Calculated properties

Formula & System & Method & Maximum harmonic vibrational wavenumber [cm^-1] \\
\hline
[Zr(C$_6$H$_4$NO$_2$)(OH)$_3$(H$_2$O)](aq) & distorted octahedral, singlet, ligand bound by 1 carboxyl O and 1 ring N; ligand, in any protonation state: picolinate & B3LYP-D4/C-PCM with no outer waters & 3847 \\
aqueous [Fe(C2H3O2)(OH)(H2O)4] & octahedral, quintet, ligand bound by 1 carboxyl O; ligand, in any protonation state: acetate & B3LYP-D4/C-PCM with no outer waters & 3836 \\
[WO(H$_3$SiO$_4$)(OH)$_2$(H$_2$O)$_2$](aq) & distorted octahedral, doublet, ligand bound by 1 O, protonated at O ×3; ligand, in any protonation state: silicate & B3LYP-D4/C-PCM with no outer waters & 3809 \\
aqueous [Mn(H2PO4)(H2O)5]²⁺ & octahedral, quintet, ligand bound by 1 phosphoryl O, protonated at phosphoryl O ×2; ligand, in any protonation state: phosphate & B3LYP-D4/C-PCM with no outer waters & 3820 \\
aqueous species GaBr$_2$(H$_2$O)$_4$⁺ & singlet state, octahedral geometry & B3LYP-D4/C-PCM with no outer waters & 3786 \\
aqueous species Cd(C$_6$H$_5$O$_2$)(H$_2$O)$_4$⁺ & distorted octahedral, singlet, ligand bound by 1 phenolic O and 1 phenolic OH, protonated at coordinated phenolic O; ligand, in any protonation state: catecholate & B3LYP-D4/C-PCM with no outer waters & 3828 \\
aqueous-phase [Mg(SO$_4$)(OH)(H$_2$O)$_4$]− & octahedral, singlet, ligand bound by 1 sulfuryl O; ligand, in any protonation state: sulfate & B3LYP-D4/C-PCM with no outer waters & 3844 \\
aqueous species Cu(C$_2$H$_6$O$_2$)(H$_2$O)$_2$⁺ & distorted T-shaped, singlet, ligand bound by 1 alcohol OH, protonated at alcohol O and coordinated alcohol O; ligand, in any protonation state: ethylene glycol & B3LYP-D4/C-PCM with no outer waters & 3815 \\